Simulation summary

## K2PdH5 in P4/mmm
r²SCAN+rVV10 results
transport spin polarisation P_t (negative for minority spin): 0.0 %
root-mean-square Fermi speed ⟨v_F²⟩^(1/2): 7.84 10⁵ m/s
minimum plasma energy ħω_p over all directions: 1.02 eV
resistivity × mean free path (ρλ): 48.9 10⁻¹⁶ Ω m²
resistivity times electron mean free path along the axis where the product is smallest: 20.7 10⁻¹⁶ Ω m²
resistivity times electron mean free path along the axis where the product is largest: 152.6 10⁻¹⁶ Ω m²

## wolframite-type ScTaO₄
r²SCAN, averaged at 300 K results
average hole effective mass: 3.48 m_e

## BaAu₂Sb₂ in I4/mmm, tetragonal
r²SCAN, for the best-conducting or the mean polarisation results
remark: above a zero of ε1 at 2.43 eV that is too damped to count
E_pl of the lowest plasmon mode (best-conducting or average polarization): 11.05 eV

## BaSnBrCl₃ in P2₁/m, monoclinic
r²SCAN+rVV10 results
net spin moment: 0.00 μ_B/atom